DFT results

When an antiparallel bilayer of GaSe-type InS on ZrSe2 sliding from AbC AccA to AbC BaaB stacking (sites lettered from the bottom, anions in capitals, strained to a common lattice) is calculated with r²SCAN+rVV10 (remark: not checked against measurements), the lattice constant is 3.824 Å, the biaxial strain of the ZrSe2 layer is 0.86 %, the biaxial strain of the GaSe-type InS layer is -0.83 %, the change in the electrostatic potential step (vacuum above minus below) is -36.4 mV, the switchable 2D polarization (half the magnitude of the change in the vertical dipole per area) is 0.161 pC/m and the interlayer binding energy (in AbC AccA stacking) is 16.01 meV/Å².

We ran r²SCAN+rVV10 on a bilayer of H-MoSTe (S-Mo-Te from the bottom) sliding from AbA BcB to AbA CaC stacking (sites lettered from the bottom, anions in capitals) and found that its lattice constant (fixed at the lone layer's) is 3.350 Å.

When a bilayer of α-In2Se3-type Ga2Te3 (fourfold side down) sliding from AbBcA BcCaB to AbBcA CaAbC stacking (stacking written from the bottom layer up, anion sites capitalized) is calculated with r²SCAN+rVV10 (remark: a layer's own planes slip at some shifts, so it may keep its form only by symmetry), the lattice constant (fixed at the lone layer's) is 4.093 Å.

When a bilayer of SnSSe (Se-Sn-S from the bottom) on SnS2 sliding from AbC AbC to AbC BcA stacking (sites lettered from the bottom, anions in capitals, strained to a common lattice) is calculated with DFT-LDA (remark: not checked against measurements), the lattice constant is 3.656 Å, the change in the electrostatic potential step (vacuum above minus below) is -87.8 mV, the switchable 2D polarization (half the magnitude of the change in the vertical dipole per area) is 0.389 pC/m, the sliding barrier (out of AbC AbC stacking) is 34.40 meV per unit cell, the sliding barrier per area (out of AbC AbC stacking) is 2.971 meV/Å² and the sliding barrier (out of AbC BcA stacking) is 7.34 meV per unit cell.

We ran DFT-LDA on a 6-layer stack of BN in Ab Bc Ca Ab Ca Ab stacking (stacking written from the bottom layer up, anion sites capitalized) (remark: not checked against measurements) and found that its lattice constant (fixed at the lone layer's) is 2.489 Å, its electrostatic potential step (vacuum above minus below) is 446.4 mV and its out-of-plane 2D polarization (positive upward) is 3.953 pC/m.

We ran DFT-LDA on CuYP2Se6 (monolayer, CuInP2S6-type) (P↑, relaxed from a polar initial configuration) (remark: not checked against measurements; another form is lower than the polar one) and found that its lattice constant is 6.367 Å, its thickness between its outer atomic planes is 3.46 Å, its out-of-plane 2D polarization (positive upward) is 1.97 pC/m and its electrostatic potential step (vacuum above minus below) is 0.223 V.

We ran optB86b-vdW on a bilayer of H-WSTe (S-W-Te from the bottom) sliding from AbA BcB to AbA CaC stacking (sites lettered from the bottom, anions in capitals) (remark: not checked against measurements) and found that its lattice constant (fixed at the lone layer's) is 3.343 Å.

We ran r²SCAN+rVV10 on an antiparallel bilayer of CdI2-type ZnCl2 on PtS2 sliding from AbC AcB to AbC BaC stacking (site letters run upward, cations lowercase and anions uppercase, layers constrained to equal in-plane lattice constants) (remark: not checked against measurements) and found that its lattice constant is 3.527 Å, its biaxial strain of the PtS2 layer is -0.01 %, its biaxial strain of the CdI2-type ZnCl2 layer is 0.02 %, its change in the electrostatic potential step (vacuum above minus below) is -59.4 mV, its switchable 2D polarization (half the magnitude of the change in the vertical dipole per area) is 0.263 pC/m and its interlayer binding energy (in AbC BaC stacking) is 14.69 meV/Å².

When an antiparallel bilayer of MgCl2 on PtS2 sliding from AbC AcB to AbC BaC stacking (sites lettered from the bottom, anions in capitals, strained to a common lattice) is calculated with optB86b-vdW (remark: not checked against measurements), the lattice constant is 3.570 Å, the change in the electrostatic potential step (vacuum above minus below) is -52.6 mV, the switchable 2D polarization (half the magnitude of the change in the vertical dipole per area) is 0.233 pC/m and the peak interlayer shear stress (out of AbC AcB stacking) is 293 MPa.

When a bilayer of α-In2Se3-type Al2Se3 (fourfold side down) sliding from AbBcA BaAcB to AbBcA CbBaC stacking (stacking written from the bottom layer up, anion sites capitalized) is calculated with optB86b-vdW (remark: not checked against measurements), the lattice constant (fixed at the lone layer's) is 3.761 Å.

When AgScP2S6 (monolayer, CuInP2S6-type) (P↑, relaxed from a polar initial configuration) is calculated with r²SCAN+rVV10 (remark: it has no polar well), the lattice constant is 6.160 Å.